DFT results

HSE06 on r2SCAN geometries run on low-density amorphous InGaZnO4 (5.53 g/cm³), H atom (neighbours Zn at 1.78 Å (which has 4 O), Zn at 1.80 Å (4 O); nearest O at 2.46 and 2.51 Å) with the most spin in its sphere at interstitial H (charge 0; as H on metal; nearest metals Zn at 1.8 Å, Zn at 1.8 Å, Zn at 2.5 Å, Zn at 2.6 Å and Ga at 2.8 Å) (remark: a learned potential made the glass; the structure isn't a minimum in HSE06; this form is never the stable one in HSE06) finished: net s spin on the atom (in its PAW sphere) = 0.233 electrons
HSE06-D3(BJ)//r2SCAN+rVV10 run on amorphous TiO2 with 4.1 OH per nm², reaction O-H* + Ru(tmm)(CO)3 → O-Ru(CO)3(tmm·H)* (Ru(tmm)(CO)3 = tricarbonyl(trimethylenemethane)ruthenium), 1.46 nm² cell (remark: r2SCAN+rVV10 missed its lab check on barriers; one patch of a glass that a learned potential made) finished: activation barrier (from the adsorbed state) = 1.25 eV, transition-state energy (relative to the separated reactants) = 0.22 eV
rev-vdW-DF2 run on Ni adatom on free-standing monolayer GaSe (remark: the same atoms are lower as another defect; such values missed their lab check) finished: transition level above valence band (+1/0) = 0.19 eV, transition level below conduction band (+1/0) = 1.67 eV, transition level relative to the vacuum level (+1/0) = -5.83 eV, transition level above valence band (0/-1) = 1.88 eV, transition level below conduction band (0/-1) = -0.02 eV, transition level relative to the vacuum level (0/-1) = -4.14 eV
r2SCAN-D4//ωB97X-D3(BJ) run on gas-phase ion-pair formation e⁻ + GaMe(SiMe3) → Ga(SiMe3)⁺ + CH3⁻ + e⁻ (remark: not checked against measurements) finished: thermochemical threshold energy at 0 K = 8.35 eV
B2GP-PLYP-D3(BJ)//ωB97X-D3(BJ) run on gas-phase dissociative electron attachment e⁻ + RuEt(CO) → RuEt⁻ + CO (remark: not checked against measurements) finished: thermochemical threshold energy at 0 K = 2.03 eV
DFT (r2SCAN) run on amorphous In-Ga-Zn oxide (In:Ga:Zn = 10:1:1), O atom (bonded to 2 In and 1 Ga; 2.55 Å from the defect) at an O vacancy (charge +2; the missing O was bonded to 2 In, 1 Ga and 1 Zn; nearest metals Zn at 1.9 Å, In at 2.3 Å, In at 2.5 Å, Ga at 2.5 Å and Ga at 3.6 Å) (remark: such values missed their lab check; a learned potential made the glass) finished: quadrupole coupling C_Q of ¹⁷O = 5.12 MHz, field-gradient asymmetry η = 0.42
optB88-vdW//rev-vdW-DF2 run on CHNCH2CH2N(ads) → NCH2CH2N(ads) + CH(ads) on mixed-terminated (Al/Ni) NiAl(110) (remark: the same calculation in rev-vdW-DF2 missed its lab check) finished: activation barrier from the adsorbed reactant = 1.08 eV
DFT (r2SCAN) run on Al3Zr (zirconium trialuminide) (I4/mmm), V(Al) center, Wyckoff position 4c (Al), D0_23 phase finished: relaxation volume (200-site supercell) = -2.8 Å³, distance from the vacant site to the nearest Al atom = 2.76 Å
rev-vdW-DF2 run on ZrP2 (zirconium diphosphide) (Pnma) (remark: not checked against measurements) finished: harmonic free energy of formation at 200 °C (from solid Zr and black phosphorus) = -1.029 eV/atom, harmonic free energy of formation at 300 °C (from solid Zr and black phosphorus) = -1.024 eV/atom, harmonic free energy of formation at 400 °C (from solid Zr and black phosphorus) = -1.019 eV/atom
DFT (r2SCAN) run on amorphous InZnO_x (In/Zn = 1/1), In atom (neighbours O at 2.03, 2.09, 2.12, 2.18 and 2.32 Å; nearest metal Zn at 3.11 Å; 3.28 Å from the defect) at interstitial H (charge 0; as H on metal; nearest metals Zn at 1.7 Å, Zn at 1.8 Å, In at 2.4 Å, Zn at 3.2 Å and In at 3.3 Å) (remark: a learned potential made the glass; the structure isn't a minimum in HSE06; this form is never the stable one in HSE06) finished: net s spin on the atom (in its PAW sphere) = -0.001 electrons, net p spin on the atom (in its PAW sphere) = -0.001 electrons, net d spin on the atom (in its PAW sphere) = 0.000 electrons
DFT (r2SCAN) run on InP (indium phosphide), H(i) center, charge +1, C3v symmetry, atom: the defect's H, with 1 P and 1 In as neighbours (remark: further local modes may be missing) finished: on-site force constant (stiffest axis, with all other atoms held) = 20.0 eV/Å², on-site force constant (middle axis, with all other atoms held) = 0.56 eV/Å², on-site force constant (softest axis, with all other atoms held) = 0.54 eV/Å², harmonic zero-point energy with H less that with D = 55 meV
transition-state theory on HSE06-D3(BJ)//r2SCAN+rVV10 run on otherwise clean Si(001)-2×1, with one P atom in the nearest like top site that isn't bonded to the site, reaction H* + H* → H2(g) (recombinative desorption) at the two atoms of one dimer (Si-H and Si-H), 2.36 nm² cell (remark: r2SCAN+rVV10 missed its lab check on barriers) finished: log10 of the rate constant of crossing the barrier in s⁻¹ (400 °C) = -5.0, log10 of the rate constant of crossing the barrier in s⁻¹ (600 °C) = -0.8, log10 of the rate constant of crossing the barrier in s⁻¹ (800 °C) = 1.9, log10 of the rate constant of crossing the barrier in s⁻¹ (1000 °C) = 3.7
transition-state theory on rev-vdW-DF2//r2SCAN+rVV10 run on hydroxylated monoclinic ZrO2(-111), with 4.5 bridging OH per nm², reaction [C4H9O]* + Ru(tmm)(CO)3 → [C4H9O]Ru(tmm)(CO)2* + CO (Ru(tmm)(CO)3 = tricarbonyl(trimethylenemethane)ruthenium) at a full inhibitor layer of butanal (bound by butanal + H* → C4H9O*; 3.0 per nm²), less one molecule per cell,, 1.33 nm² cell, gas at 10 Pa (remark: not checked against measurements; an unconfirmed saddle; with estimated vibrations) finished: log10 of the rate constant of the reaction from the adsorbed state in s⁻¹ (250 °C) = -6.3
r2SCAN+rVV10 run on a free-standing (011) film of 8 cation layers cut from polar orthorhombic (Pca21) Hf0.5Zr0.5O2, polar axis c, Hf and Zr in alternate planes, with 1 NH3 taken up on each face per 37 Å² cell (remark: not checked against measurements; it may have no barrier to the lower form; only metastable) finished: mean cation Bader charge in cation layer 7 (counted from the polarization's positive face) = 2.66 e, mean cation Bader charge in cation layer 8 (counted from the polarization's positive face) = 2.63 e
optB88-vdW//rev-vdW-DF2 run on SiH(ads) on the mixed Mo–Si termination of tetragonal MoSi2(110) (remark: the same calculation in rev-vdW-DF2 missed its lab check) finished: formation energy (against SiH4(g) and H2(g)) = -0.62 eV
ωB97X-D3(BJ) run on transition state for the gas-phase protolysis reaction Ni(CH2CHCH2)2 + HCOOH → Ni(CH2CHCH2)(HCOO) + CH3CHCH2, singlet reaction channel finished: magnitude of the imaginary frequency = 1235 cm-1, Ni-H distance (additional bond between the two reactants) = 1.90 Å, Ni-H Mayer bond order (additional bond between the two reactants) = 0.16, total Hirshfeld charge on the first reactant's atoms = 0.20 e
r2SCAN+rVV10 run on NH2/NH3-terminated AlN(0001) (3:1, one ligand on every top Al) after HF adsorption at 6.0 nm⁻², periodic surface cell, 1.00 nm² in area (remark: the polar slab has an unscreened field) finished: highest occupied level of the slab's upper half (relative to vacuum) = -5.09 eV, lowest unoccupied level of the slab's upper half (relative to vacuum) = -0.77 eV
DFT (r2SCAN) run on CsCl-type CaHg, r2SCAN-relaxed structure finished: mean Fermi velocity = 9.57 ×10⁵ m/s
transition-state theory on rev-vdW-DF2//r2SCAN+rVV10 run on bare Cu(111), reaction [C4H9S]* + HfI4 → I* + [C4H9S]HfI3 at a full inhibitor layer of butanethiol (bound by BuSH → C4H9S* + ½ H2; 6.1 per nm²), 1.48 nm² cell, gas at 10 Pa (remark: not checked against measurements; a higher saddle may lie on the way; a surface atom is drawn up, over an unknown barrier; an inhibitor lifts off the surface, over an unknown barrier; from a constrained structure, not a true saddle; includes a rearrangement of the surface; the top may be a constrained point on the way into the layer; with estimated vibrations) finished: log10 of the rate constant of the reaction from the adsorbed state in s⁻¹ (250 °C) = -8.2
PBEsol (partly with r2SCAN force constants) + T-matrix run on Si (silicon), Cr(Si) center, charge state 0, 2 unpaired spins (remark: not checked against measurements; leaves out scattering by the defect's spin or reorientation; from a small supercell, whose images affect the defect strongly) finished: resonant phonon-scattering frequency = 2.5 THz
r2SCAN+rVV10 run on 2H-tungsten disulfide, Mo(W) center finished: Bader charge of the Mo atom (defect charge 0) = 1.30 e
optB88-vdW//rev-vdW-DF2 run on Ta(C2H4)Cl4(ads) → TaCl4(ads) + C2H4(ads) on Al3Ta(110) with Al termination (remark: the same calculation in rev-vdW-DF2 missed its lab check) finished: activation barrier from the adsorbed reactant = 0.68 eV
B2GP-PLYP-D3(BJ)//ωB97X-D3(BJ) run on SF5 + Br⁻ channel of DEA to gaseous SF5Br (remark: not checked against measurements) finished: thermochemical threshold energy at 0 K = -1.46 eV
r2SCAN ΔSCF run on 4H-silicon carbide, (O(C)–B(C)) defect complex, 4H polytype, charge +1, on the C site with 4 Si at 1.89 Å and the C site with 4 Si at 1.88 to 1.90 Å, atom: O with 4 Si at 1.89 to 2.33 Å, part of the defect (remark: such values missed their lab check) finished: core-level O 1s binding-energy shift (relative to O on C's site at charge +2) = -0.60 eV, initial-state part of the O 1s shift (relative to O on C's site at charge +2) = -0.73 eV, final-state (screening) part of the O 1s shift (relative to O on C's site at charge +2) = 0.13 eV
PBEsol + Landauer transport run on Mn substituting for Cu at the (101)[010] symmetric tilt grain boundary in θ-CuAl2, 4.34 at/nm² of solute (remark: the same calculation in r2SCAN missed its lab check on pure metals' clean boundaries; a lower structure of the clean boundary exists; the solute hardly binds there; the solute's site lies off the boundary plane; the functionals differ widely on the added resistance; what a magnetic solute adds depends strongly on the functional; the functionals differ on the solute's moment; may not be converged) finished: specific resistance added to the clean boundary's = 0.583 fΩ m², specific resistance = 1.22 fΩ m², mean electron reflection probability = 55.2 %, Landauer conductance per area = 0.4527 ×10¹⁵ S/m²
ωB97M-V/SMD//B3LYP-D4 with 12 explicit outer waters run on the aqueous equilibrium [CrF(H2O)5]²⁺ + F⁻ ⇌ [CrF2(H2O)4]⁺ + H2O (remark: this method missed its lab check; the method's mean absolute error on like measurements is 1.8 log units) finished: log10 of the binding constant at 25 °C = 3.1, standard Gibbs energy of reaction at 25 °C = -17.6 kJ/mol
r2SCAN ΔSCF on r2SCAN+rVV10 geometries run on low-cristobalite SiO2(101) with surface Si–CH3 species at an areal density of 4.9 nm⁻², N atom (in F2N; bonded to 2 F, and to C of the surface) of reacted NF3 (split into CH3F2N (with CH3 from the slab, with no bond to the surface) and F (on Si)), coverage 0.61 × 10¹⁴ cm⁻² (remark: its lab check passed, but had no case like this; other products may be lower; less sure, as electrons probably drifted into a level that the hole pulls down) finished: core-level N 1s binding energy (from the vacuum level of the adsorbate-free surface, calibrated to one measured line) = 409.25 eV
ωB97X-D3(BJ) run on gaseous GaMe3(NCMe), name: (acetonitrile)trimethylgallium finished: Hirshfeld charge on the Ga atom = 0.42 e, Hirshfeld charge on each methyl ligand = -0.22 e, Hirshfeld charge on the acetonitrile ligand = 0.23 e
r2SCAN ΔSCF on HSE06 geometries run on ZrO2 on SiO2/Si(001), Si atom (bonded to 4 O at 1.60 to 1.63 Å; 2.5 Å into the amorphous SiO2 from the SiO2/ZrO2 interface nearest the channel's upper face) in a stack (remark: atoms' shifts narrowly missed their lab check; one small model of the interface; the frozen core made Si's shifts 12% too large in test molecules; includes this model's interface dipole) finished: core-level Si 2p binding-energy shift (relative to the mean line inside the Si) = 3.65 eV
ωB97X-D3(BJ) run on gaseous ZnH(OMe)⁺, doublet, cation of: hydrido(methoxo)zinc finished: Zn-H distance (center to ligand) = 1.502 Å, Zn-O distance = 1.941 Å, H-Zn-O angle = 179 degrees
harmonic transition-state theory on rev-vdW-DF2 run on surface reaction NH3_ads → NH2_ads + H_ads on Mo(110) with 12.5 × 10¹⁴ cm⁻² of preadsorbed NH, slab area 1.12 × 10⁻¹⁴ cm² per cell (remark: this method missed its lab check on clean surfaces' barriers) finished: log10 of the forward rate constant in s⁻¹ (200 °C) = 4.2, log10 of the forward rate constant in s⁻¹ (300 °C) = 5.7, log10 of the forward rate constant in s⁻¹ (400 °C) = 6.8, log10 of the backward rate constant in s⁻¹ (300 °C, per site at unit coverages) = 1.5, log10 of the reaction probability per collision from the gas (300 °C, if the layer doesn't block it) = -5.9
hybrid DFT (HSE06) run on bismuth-doped ZrO2, monoclinic P21/c polymorph, 12.5% cation-site substitution, 3.12% of O sites vacant as compensation, stress-free, Zr28Bi4O62 SQS supercell, one configuration (remark: not checked against measurements) finished: mean optical permittivity = 4.62